{"formula": "C12H38CuN16O12", "sg": "P-1", "xc": "hybrid DFT (HSE06)", "calculated min. direct gap [eV]": 3.39}
{"formula": "Mg2KRb3Cl8", "sg": "P-3m1, no. 164", "xc": "hybrid DFT (HSE06)", "calculated min. direct gap [eV]": 6.23, "calculated Eg^SOC [eV]": 6.19}
{"formula": "C8H19NO8", "sg": "P-1", "xc": "hybrid DFT (HSE06)", "calculated min. direct gap [eV]": 6.55, "calculated Eg^SOC [eV]": 6.55}
{"formula": "Ta3Se2", "sg": "Aem2, no. 39", "xc": "r2SCAN+rVV10", "calculated min. direct gap [eV]": 0.12, "calculated Eg^SOC [eV]": 0.13}
{"formula": "EuCeO2Br2", "sg": "P4mm, no. 99", "xc": "hybrid DFT (HSE06)", "calculated min. direct gap [eV]": 0.38}
{"formula": "IrHgF6", "sg": "R-3, no. 148", "xc": "hybrid DFT (HSE06)", "calculated min. direct gap [eV]": 2.00}
{"formula": "CaFeB14", "sg": "Imma", "xc": "hybrid DFT (HSE06)", "calculated min. direct gap [eV]": 1.68}
{"formula": "Zn2AlSbO12H12", "sg": "P-3, no. 147", "xc": "r2SCAN+rVV10", "calculated min. direct gap [eV]": 3.78, "calculated Eg^SOC [eV]": 3.40}
{"formula": "Li2RbF3", "sg": "I4/mmm, no. 139", "xc": "hybrid DFT (HSE06)", "calculated min. direct gap [eV]": 9.66, "calculated Eg^SOC [eV]": 9.48}
{"formula": "PaBr5", "sg": "P2_1/c, no. 14", "xc": "hybrid DFT (HSE06)", "calculated min. direct gap [eV]": 3.08, "calculated Eg^SOC [eV]": 2.91, "calculated min. direct gap (incl. SOC) [eV]": 2.93}
{"formula": "NiK2Cl6", "sg": "Fm-3m, no. 225", "xc": "hybrid DFT (HSE06)", "calculated min. direct gap [eV]": 1.54, "calculated Eg^SOC [eV]": 1.49}
{"formula": "K2Ni(H2P2O7)2·2H2O", "sg": "P-1", "xc": "hybrid DFT (HSE06)", "calculated min. direct gap [eV]": 6.29}
{"formula": "Sr6YRhB6O18", "sg": "R-3, no. 148", "xc": "hybrid DFT (HSE06)", "calculated min. direct gap [eV]": 4.41, "calculated Eg^SOC [eV]": 4.32}
{"formula": "K2NaPaBr8", "sg": "P2/m", "xc": "hybrid DFT (HSE06)", "calculated min. direct gap [eV]": 2.24, "calculated Eg^SOC [eV]": 2.00, "calculated min. direct gap (incl. SOC) [eV]": 2.02}
{"formula": "OsK2COBr5", "sg": "Pnma, no. 62", "xc": "hybrid DFT (HSE06)", "calculated min. direct gap [eV]": 1.98}
{"formula": "PtNa2F6", "sg": "P4_2/mnm, no. 136", "xc": "hybrid DFT (HSE06)", "calculated min. direct gap [eV]": 4.93, "calculated Eg^SOC [eV]": 4.75, "calculated min. direct gap (incl. SOC) [eV]": 4.75}
{"formula": "PuP2S6", "sg": "P4_2/m, no. 84", "xc": "hybrid DFT (HSE06)", "calculated min. direct gap [eV]": 1.38}
{"formula": "IrCa3NaO6", "sg": "R-3c, no. 167", "xc": "hybrid DFT (HSE06)", "calculated min. direct gap [eV]": 1.42}
{"formula": "monoclinic NiP2", "xc": "hybrid DFT (HSE06)", "calculated min. direct gap [eV]": 1.50, "calculated Eg^SOC [eV]": 1.20, "experimental value": "optical gap = 0.73 eV (300 K, direct)"}
{"formula": "Ti4OTe9I4", "sg": "C2/c, no. 15", "xc": "hybrid DFT (HSE06)", "calculated min. direct gap [eV]": 1.33, "calculated Eg^SOC [eV]": 1.05, "calculated min. direct gap (incl. SOC) [eV]": 1.18}
{"formula": "Ti4Bi2O11", "sg": "C2/m, no. 12", "xc": "hybrid DFT (HSE06)", "calculated min. direct gap [eV]": 3.99, "calculated Eg^SOC [eV]": 3.37, "calculated min. direct gap (incl. SOC) [eV]": 3.96, "experimental value": "Ti4Bi2O11 (monoclinic, C2/c): optical gap = 3.24 eV (powder, UV-Vis diffuse reflectance)"}
{"formula": "IrMnLi2O6", "sg": "C2, no. 5", "xc": "hybrid DFT (HSE06)", "calculated min. direct gap [eV]": 2.00}
{"formula": "RbBaBF6", "sg": "P1, no. 1", "xc": "DFT (r2SCAN)", "calculated min. direct gap [eV]": 7.34}
{"formula": "FeP4", "sg": "C222_1, no. 20", "xc": "hybrid DFT (HSE06)", "calculated min. direct gap [eV]": 2.18, "calculated Eg^SOC [eV]": 1.83, "experimental value": "FeP4 (monoclinic, P21/c): band gap = 0.32 eV (300 K, thermal gap, twice the resistivity activation energy, resistivity vs temperature)"}